HISS+SOC gives MgHfBi (P4/nmm, #129) a density of states within about 0.2 eV of the Fermi level of 0.279 states/eV per atom.
HISS predicts that the YAg₂Al (110) surface (Fm3̄m, #225) (film thickness 9.5 Å) has a density of states within about 0.2 eV of the Fermi level of 0.428 states/eV per atom.
MGGAC predicts that the SrRh₂As₂ (100) surface (I4/mmm, #139) (film thickness 8.1 Å) has a density of states within about 0.2 eV of the Fermi level of 0.324 states/eV per atom.
LDA gives the TaRh₂Ga (110) surface (P4/mmm, #123) (film thickness 8.1 Å) a density of states within about 0.2 eV of the Fermi level of 0.751 states/eV per atom.